DFT results

formula & system & functional & Bader charge of one S atom 2.3 Å from the defect center [e] & mean Bader charge per atom for 2 Mo atoms lying 2.5 Å from the defect center [e] & mean Bader charge per atom for 2 S atoms lying 2.6 Å from the defect center [e] & mean Bader charge per atom for 2 S atoms lying 3.2 Å from the defect center [e] & Bader charge of one Mo atom 3.3 Å from the defect center [e] & Bader charge of one Mo atom 3.4 Å from the defect center [e] \\
\hline
2H-MoS2 & fluorine-titanium pair (F(S)–Ti(Mo)), 2H polytype, experimental lattice constants, charge state -1 & r2SCAN meta-GGA & -0.73 & 1.28 & -0.74 & -0.73 & 1.23 & 1.24 \\